DFT results

Crystal, Space group, Method, Result
hexagonal CsMo3S3, P63/m, DFT-r2SCAN, unscreened plasma energy of the conduction electrons 1.74 eV; minimum unscreened plasma energy over polarizations 0.00 eV; lowest bulk plasmon energy 0.84 eV; interband threshold energy E_ib 2.14 eV; width of the transparency window above the plasmon 1.30 eV; total solar absorptance of an opaque surface 67 %
tetragonal Ba2IrPt3Sn4, P-4m2, DFT-r2SCAN, unscreened plasma energy of the conduction electrons 4.08 eV; minimum unscreened plasma energy over polarizations 2.48 eV; lowest bulk plasmon energy 11.86 eV; LSPR quality factor −ε′/ε″ (λ = 633 nm) 0.60; total solar absorptance of an opaque surface 40 %; daylight transmission at 10 nm thickness 37 %
orthorhombic Ca6CuAg5, Cmmm, DFT-r2SCAN, unscreened plasma energy of the conduction electrons 6.25 eV; lowest bulk plasmon energy 10.25 eV; LSPR quality factor −ε′/ε″ (λ = 633 nm) 1.1; total solar absorptance of an opaque surface 29 %; daylight transmission at 10 nm thickness 51 %; hyperbolic bandwidth 0.00 eV
Ni2Cu2AuZn2, C2/m, DFT-r2SCAN, unscreened plasma energy of the conduction electrons 6.36 eV; minimum unscreened plasma energy over polarizations 6.21 eV; LSPR quality factor −ε′/ε″ (λ = 633 nm) 0.28; total solar absorptance of an opaque surface 33 %; daylight transmission at 10 nm thickness 24 %; hyperbolic bandwidth 0.00 eV
hexagonal Ni2In, P63/mmc, DFT-r2SCAN, unscreened plasma energy of the conduction electrons 4.25 eV; minimum unscreened plasma energy over polarizations 3.03 eV; lowest bulk plasmon energy 12.95 eV; LSPR quality factor −ε′/ε″ (λ = 633 nm) 0.41; total solar absorptance of an opaque surface 41 %; daylight transmission at 10 nm thickness 44 %
orthorhombic TiNb12In3, Pmmm, DFT-r2SCAN, unscreened plasma energy of the conduction electrons 2.85 eV; minimum unscreened plasma energy over polarizations 2.76 eV; lowest bulk plasmon energy 18.93 eV; LSPR quality factor −ε′/ε″ (λ = 633 nm) 0.15; total solar absorptance of an opaque surface 36 %; daylight transmission at 10 nm thickness 18 %
orthorhombic Ca2CuAg, Amm2, DFT-r2SCAN, unscreened plasma energy of the conduction electrons 4.99 eV; minimum unscreened plasma energy over polarizations 4.25 eV; lowest bulk plasmon energy 8.72 eV; LSPR quality factor −ε′/ε″ (λ = 633 nm) 0.87; total solar absorptance of an opaque surface 30 %; daylight transmission at 10 nm thickness 42 %
tetragonal ordered Zr0.5Ti0.5Rh, P4/mmm, DFT-r2SCAN, unscreened plasma energy of the conduction electrons 4.82 eV; minimum unscreened plasma energy over polarizations 4.73 eV; lowest bulk plasmon energy 11.72 eV; LSPR quality factor −ε′/ε″ (λ = 633 nm) 0.08; total solar absorptance of an opaque surface 41 %; daylight transmission at 10 nm thickness 23 %
orthorhombic SrAg2Ga3, Cmcm, DFT-r2SCAN, unscreened plasma energy of the conduction electrons 3.08 eV; minimum unscreened plasma energy over polarizations 2.21 eV; lowest bulk plasmon energy 12.17 eV; LSPR quality factor −ε′/ε″ (λ = 633 nm) 0.08; total solar absorptance of an opaque surface 37 %; daylight transmission at 10 nm thickness 15 %
orthorhombic BaAg5Al7, Imm2, DFT-r2SCAN, unscreened plasma energy of the conduction electrons 4.62 eV; minimum unscreened plasma energy over polarizations 4.33 eV; lowest bulk plasmon energy 11.77 eV; LSPR quality factor −ε′/ε″ (λ = 633 nm) 0.26; total solar absorptance of an opaque surface 33 %; daylight transmission at 10 nm thickness 15 %
monoclinic La2NiPdCu, P21/m, DFT-r2SCAN, unscreened plasma energy of the conduction electrons 3.04 eV; minimum unscreened plasma energy over polarizations 2.66 eV; lowest bulk plasmon energy 10.97 eV; LSPR quality factor −ε′/ε″ (λ = 633 nm) 0.01; total solar absorptance of an opaque surface 43 %; daylight transmission at 10 nm thickness 26 %
tetragonal Sr2Zn7Si, P-4m2, DFT-r2SCAN, unscreened plasma energy of the conduction electrons 5.41 eV; minimum unscreened plasma energy over polarizations 3.86 eV; lowest bulk plasmon energy 11.61 eV; LSPR quality factor −ε′/ε″ (λ = 633 nm) 0.27; total solar absorptance of an opaque surface 31 %; daylight transmission at 10 nm thickness 27 %
orthorhombic Mg6IrPt5, Cmmm, DFT-r2SCAN, unscreened plasma energy of the conduction electrons 6.31 eV; minimum unscreened plasma energy over polarizations 6.23 eV; lowest bulk plasmon energy 15.40 eV; LSPR quality factor −ε′/ε″ (λ = 633 nm) 0.68; total solar absorptance of an opaque surface 31 %; daylight transmission at 10 nm thickness 28 %
tetragonal SrMg2Si2, I4/mmm, DFT-r2SCAN, unscreened plasma energy of the conduction electrons 2.62 eV; minimum unscreened plasma energy over polarizations 2.54 eV; lowest bulk plasmon energy 13.08 eV; total solar absorptance of an opaque surface 56 %; daylight transmission at 10 nm thickness 23 %; hyperbolic bandwidth 0.00 eV
monoclinic Au8Ga2Ge, C2/m, DFT-r2SCAN, unscreened plasma energy of the conduction electrons 5.49 eV; minimum unscreened plasma energy over polarizations 4.88 eV; lowest bulk plasmon energy 11.28 eV; LSPR quality factor −ε′/ε″ (λ = 633 nm) 0.99; total solar absorptance of an opaque surface 24 %; daylight transmission at 10 nm thickness 22 %
orthorhombic MnRu4Al3, Pmmm, DFT-r2SCAN, unscreened plasma energy of the conduction electrons 4.85 eV; minimum unscreened plasma energy over polarizations 3.82 eV; lowest bulk plasmon energy 20.11 eV; LSPR quality factor −ε′/ε″ (λ = 633 nm) 0.17; total solar absorptance of an opaque surface 40 %; daylight transmission at 10 nm thickness 33 %
monoclinic Sr2IrP, P21/m, r2SCAN+rVV10, unscreened plasma energy of the conduction electrons 1.68 eV; minimum unscreened plasma energy over polarizations 0.47 eV; lowest bulk plasmon energy 12.30 eV; total solar absorptance of an opaque surface 60 %; daylight transmission at 10 nm thickness 44 %; hyperbolic bandwidth 0.00 eV
hexagonal YMgAg, P-62m, DFT-r2SCAN, unscreened plasma energy of the conduction electrons 3.85 eV; minimum unscreened plasma energy over polarizations 3.31 eV; LSPR quality factor −ε′/ε″ (λ = 633 nm) 0.61; total solar absorptance of an opaque surface 34 %; daylight transmission at 10 nm thickness 33 %; absorptive part ε_2 of the interband dielectric function averaged from 800 to 2500 nm 35
Zr3Ta, Cmcm, DFT-r2SCAN, unscreened plasma energy of the conduction electrons 3.88 eV; minimum unscreened plasma energy over polarizations 3.74 eV; lowest bulk plasmon energy 17.30 eV; LSPR quality factor −ε′/ε″ (λ = 633 nm) 0.21; total solar absorptance of an opaque surface 37 %; daylight transmission at 10 nm thickness 25 %
tetragonal Ti3MoIr2, P4/mmm, DFT-r2SCAN, unscreened plasma energy of the conduction electrons 3.32 eV; minimum unscreened plasma energy over polarizations 2.72 eV; lowest bulk plasmon energy 11.32 eV; LSPR quality factor −ε′/ε″ (λ = 633 nm) 0.13; total solar absorptance of an opaque surface 39 %; daylight transmission at 10 nm thickness 17 %
rhombohedral Sc4Co3Pt, R-3m, DFT-r2SCAN, unscreened plasma energy of the conduction electrons 4.47 eV; lowest bulk plasmon energy 13.26 eV; total solar absorptance of an opaque surface 49 %; daylight transmission at 10 nm thickness 26 %; hyperbolic bandwidth 0.00 eV; absorptive part ε_2 of the interband dielectric function averaged from 800 to 2500 nm 12
hexagonal Ti4ZnGaC2, P-6m2, DFT-r2SCAN, unscreened plasma energy of the conduction electrons 3.98 eV; minimum unscreened plasma energy over polarizations 1.71 eV; lowest bulk plasmon energy 16.41 eV; total solar absorptance of an opaque surface 48 %; daylight transmission at 10 nm thickness 29 %; hyperbolic bandwidth 0.00 eV
hexagonal Sc6CuSe2, P-62m, DFT-r2SCAN, unscreened plasma energy of the conduction electrons 2.39 eV; minimum unscreened plasma energy over polarizations 1.34 eV; lowest bulk plasmon energy 10.14 eV; LSPR quality factor −ε′/ε″ (λ = 633 nm) 0.05; total solar absorptance of an opaque surface 48 %; daylight transmission at 10 nm thickness 32 %
orthorhombic W3CoB3, Cmcm, DFT-r2SCAN, unscreened plasma energy of the conduction electrons 3.28 eV; minimum unscreened plasma energy over polarizations 2.72 eV; total solar absorptance of an opaque surface 40 %; daylight transmission at 10 nm thickness 18 %; hyperbolic bandwidth 0.00 eV; absorptive part ε_2 of the interband dielectric function averaged from 800 to 2500 nm 50
monoclinic VRh4Pt2, C2/m, DFT-r2SCAN, unscreened plasma energy of the conduction electrons 4.06 eV; minimum unscreened plasma energy over polarizations 3.57 eV; LSPR quality factor −ε′/ε″ (λ = 633 nm) 0.75; total solar absorptance of an opaque surface 22 %; daylight transmission at 10 nm thickness 9 %; hyperbolic bandwidth 0.00 eV
cubic HfZrMnIr, F-43m, DFT-r2SCAN, unscreened plasma energy of the conduction electrons 3.01 eV; lowest bulk plasmon energy 10.97 eV; total solar absorptance of an opaque surface 46 %; daylight transmission at 10 nm thickness 16 %; absorptive part ε_2 of the interband dielectric function averaged from 800 to 2500 nm 27
tetragonal SrIr2Sn2, I4/mmm, DFT-r2SCAN, unscreened plasma energy of the conduction electrons 4.93 eV; minimum unscreened plasma energy over polarizations 4.71 eV; lowest bulk plasmon energy 14.50 eV; total solar absorptance of an opaque surface 43 %; daylight transmission at 10 nm thickness 28 %; hyperbolic bandwidth 0.00 eV
Nb5GaSb2, I4/mcm, DFT-r2SCAN, unscreened plasma energy of the conduction electrons 3.20 eV; minimum unscreened plasma energy over polarizations 2.97 eV; lowest bulk plasmon energy 19.76 eV; LSPR quality factor −ε′/ε″ (λ = 633 nm) 0.00; total solar absorptance of an opaque surface 42 %; daylight transmission at 10 nm thickness 21 %
tetragonal ScPd7Te2, I4/mmm, DFT-r2SCAN, unscreened plasma energy of the conduction electrons 2.98 eV; minimum unscreened plasma energy over polarizations 2.68 eV; LSPR quality factor −ε′/ε″ (λ = 633 nm) 0.08; total solar absorptance of an opaque surface 42 %; daylight transmission at 10 nm thickness 21 %; hyperbolic bandwidth 0.00 eV
hexagonal Sc3NiAl5, P-62m, DFT-r2SCAN, unscreened plasma energy of the conduction electrons 3.21 eV; minimum unscreened plasma energy over polarizations 2.87 eV; lowest bulk plasmon energy 14.89 eV; LSPR quality factor −ε′/ε″ (λ = 633 nm) 0.07; total solar absorptance of an opaque surface 44 %; daylight transmission at 10 nm thickness 23 %
NbRh2Pd2, Cmcm, DFT-r2SCAN, unscreened plasma energy of the conduction electrons 3.30 eV; minimum unscreened plasma energy over polarizations 2.85 eV; lowest bulk plasmon energy 9.27 eV; total solar absorptance of an opaque surface 34 %; daylight transmission at 10 nm thickness 10 %; hyperbolic bandwidth 0.00 eV
hexagonal Sc3Rh2IrSn3, P-62m, DFT-r2SCAN, unscreened plasma energy of the conduction electrons 3.32 eV; minimum unscreened plasma energy over polarizations 3.06 eV; lowest bulk plasmon energy 10.87 eV; total solar absorptance of an opaque surface 50 %; daylight transmission at 10 nm thickness 20 %; hyperbolic bandwidth 0.10 eV